Simulation summary

Pt(111)/rhombohedral perovskite-structured LaAlO<sub>3</sub>(10−10) interface by r2SCAN+rVV10 with HSE06 band edges => n-SBH 2.98 eV